Computed values

We ran PBEsol ΔSCF on r2SCAN+rVV10 geometries on a C atom (in C12H34N4Zr; bonded to 3 H and C; 5.1 Å above the adsorbate-free surface's top heavy atom) of reacted Zr(NEtMe)4 (turned into C12H34N4Zr (with H2 from the slab, on O)) on amorphous SiO2 bearing 4.1 OH groups per square nanometer (coverage 0.69 × 10¹⁴ cm⁻²) (remark: its lab check passed, but had no case like this; one small patch, and a learned potential made the glass; the surface is metastable, as it has a lower form; other products may be lower) and found that its C 1s BE (vs. E_vac of the adsorbate-free surface, one-point calibration to experiment) is 291.33 eV.
We ran RPBE ΔSCF on r2SCAN+rVV10 geometries on a C atom (in C8H8O2Ru; bonded to H, 2 C and Ru; one of 4 alike) of reacted tricarbonyl(1,3-cyclohexadiene)ruthenium (split into C8H8O2Ru (on Ru) and CO (on Ru)) on uncovered (0001) face of ruthenium (coverage 0.99 × 10¹⁴ cm⁻²) (remark: its lab check passed, but had no case like this; other products may be lower; a charge-transfer final state, so the main line may lie higher) and found that its C 1s BE (vs. E_F, one-point calibration to experiment) is 284.03 eV.
We ran r2SCAN ΔSCF on r2SCAN+rVV10 geometries on a C atom (bonded to H and 2 C; one of 5 alike) of intact adsorbed aniline on clean monoclinic HfO2(001) surface (coverage 0.95 × 10¹⁴ cm⁻²) (remark: its lab check passed, but had no case like this; the surface is metastable, as it has a lower form) and found that its C 1s BE (vs. E_vac of the adsorbate-free surface, one-point calibration to experiment) is 290.32 eV.
We ran r2SCAN ΔSCF on r2SCAN+rVV10 geometries on a C atom (bonded to N and 2 C, and to Ir of the surface; one of 2 alike) of intact adsorbed benzotriazole on uncovered (111) face of iridium (coverage 0.98 × 10¹⁴ cm⁻²) (remark: its lab check passed, but had no case like this) and found that its C 1s BE (vs. E_F, one-point calibration to experiment) is 285.29 eV.